First-principles data

When a surface Ta atom (bonded to 5 N, and to Cl of the adsorbate; 0.5 Å below the adsorbate-free surface's top heavy atom) beside reacted SiMe3Cl (split into C3H9Si (on Ta) and Cl (on Ta)) on bare cubic TaN(100), distorted (coverage 0.65 per nm²) is calculated with r2SCAN ΔSCF on r2SCAN+rVV10 geometries (remark: its lab check passed, but had no case like this; the thin slab distorts; the surface is metastable, as it has a lower form; the slab is probably too thin, so it may be 0.4 eV off; other products may be lower), the core-level Ta 4f7/2 binding-energy shift (relative to the substrate's own line) is 0.03 eV, the initial-state part of the Ta 4f7/2 shift (relative to the substrate's own line) is -0.05 eV and the final-state (screening) part of the Ta 4f7/2 shift (relative to the substrate's own line) is 0.08 eV.